Calculations on a Cl–vacancy defect pair (Cl(O)–V(Al)) in sapphire (Al2O3) (charge -2, atom: Cl with 3 Al at 2.17 to 2.31 Å and 7 O at 2.69 to 2.78 Å, part of the defect) with PBEsol ΔSCF on r2SCAN geometries (remark: such values missed their lab check, which had only other elements) yield a Cl 2p core-level shift with respect to Cl_O in the +1 charge state of -2.42 eV.